DFT results

Calculations on In3Al2GaSb6 [C2] with GGA-PBEsol yield an energy of mixing from InGaSb2 and InAlSb2 in the P-4m2 structure of 0.938 meV/atom.